First-principles data

According to DFT (PBEsol), rutile HfO2 (P42/mnm) (remark: doubtful: it includes the strain energy of another functional's geometry) has an energy relative to the Pca21 structure of 32.19 meV/atom. At the rigid-ion Morse (force field) level, t-ZrO<sub>2</sub> (remark: doubtful) shows an energy relative to the Pca21 structure of 17.92 meV/atom.